Simulation summary

At the optB86b-vdW level, the (001) orthorhombic Ir2Rh surface [Immm] (8.1 Å thick) shows a mean density of states in a window of roughly ±0.2 eV centred on EF of 1.382 states/eV per atom.